Si3N4 on the polar faces of Al0.25Ga0.75N, Al atom (bonded to 3 N at 1.87 to 1.88 Å and 1 Se at 2.38 Å; bonded to the added Se; 1.0 Å into the Al0.25Ga0.75N from the interface at the metal face (0001) of Al0.25Ga0.75N) at an N dangling bond (backed by two Si and one Al) with Se in place of the N (charge 0; 1.4 Å into the amorphous Si3N4 from the interface at the metal face (0001) of Al0.25Ga0.75N) in a stack / HSE06 (remark: one small model of the interface) / intrinsic-atomic-orbital (IAO) charge of Al (ground state) 0.95 e
Al2O3 on GaN(0001), Al atom (bonded to 4 O at 1.66 to 1.92 Å; 2.3 Å from the defect's centre; 4.2 Å into the amorphous Al2O3 from the interface at the N face (000-1) of GaN) at interstitial H (charge +1; 2.1 Å into the amorphous Al2O3 from the interface at the N face (000-1) of GaN) in a stack / HSE06 (remark: one small model of the interface; the glass has partly ordered; includes a wider rearrangement of the stack) / intrinsic-atomic-orbital (IAO) charge of Al (ground state) 1.33 e